DFT results

Formula; Space group; Method; Remark; Result
Ca2MgS3; Cc; r2SCAN; doubtful; hole effective mass (harmonic mean over directions) 7.529 m₀
MgZn2Se3; Cm; WC; -; "hole effective mass (harmonic mean over directions) 0.321 m₀; mixing energy relative to MgSe and ZnSe in the R3m structure 8.852 meV per atom"
CaGa2TiO6; R3; r2SCAN; doubtful; hole effective mass (harmonic mean over directions) 3.017 m₀
Li4AgCl5; R3m; TASK; -; hole effective mass (harmonic mean over directions) 3.559 m₀